DFT results

a BaRh2Si2(010) slab [P21/c] (t_film = 13.3 Å) was studied in BEEF-vdW, where its density of states within about 0.2 eV of the Fermi level equals 0.428 states/eV per atom.

Within rMGGAC, an atomically thin sheet of Ta2ReS5Se [Cm] (1L nanosheet) is found to have a density of states within about 0.2 eV of the Fermi level of 0.401 states/eV per atom.

Within r2SCAN, the (110) surface of Mn4FePtNi4 [P4mm] (4.1 Å film) is found to have a density of states within about 0.2 eV of the Fermi level of 0.502 states/eV per atom, a spin polarisation near the Fermi level of -24.98 % and a largest spin moment on one atom of 4.051 μB.

a CaAuInGa(100) slab [C2/m] (t_film = 15.6 Å) was studied in r2SCAN, where its density of states within about 0.2 eV of the Fermi level equals 0.329 states/eV per atom.

Within PBEsol, a ZrNbAlC(11-20) slab [P-6m2] (t_film = 6.3 Å) is found to have a density of states within about 0.2 eV of the Fermi level of 0.637 states/eV per atom.

a MnFe3Ni2(110) slab [P4mm] (t_film = 6.0 Å) was studied in r2SCAN, where its density of states within about 0.2 eV of the Fermi level equals 0.573 states/eV per atom, its spin polarisation near the Fermi level equals -48.89 % and its largest spin moment on one atom equals 4.085 μB.

Within HSE06, Au4CuGa [Cmmm] is found to have a density of states within about 0.2 eV of the Fermi level of 0.243 states/eV per atom.

A thin film exposing the (001) face of Sc2Zr2N3 (thickness ≈ 11 Å, indices referred to the ordered cell, Hf substituted for the outermost Zr) was studied in LDA, where its density of states within about 0.2 eV of the Fermi level equals 0.539 states/eV per atom.

an ordered InP0.5As0.5(11-20) slab [P-6m2] (t_film = 5.8 Å) was studied in r2SCAN (remark: doubtful), where its density of states within about 0.2 eV of the Fermi level equals 0.416 states/eV per atom.

a Fe5Zn(010) slab [Cmmm] (t_film = 5.9 Å) was studied in PBEsol, where its density of states within about 0.2 eV of the Fermi level equals 1.236 states/eV per atom, its spin polarisation near the Fermi level equals -44.96 % and its largest spin moment on one atom equals 2.566 μB.

a Ce2Si7(110) slab [Cmmm] (t_film = 5.7 Å) was studied in r2SCAN (remark: doubtful: the average over energy may be far from the value at the Fermi level itself, and can even change the other way), where its density of states within about 0.2 eV of the Fermi level equals 1.038 states/eV per atom.

ScZrZn2 [P4/mmm] was studied in r²SCAN+SOC, where its density of states within about 0.2 eV of the Fermi level equals 0.794 states/eV per atom and its mean Fermi velocity equals 2.576 10⁵ m/s.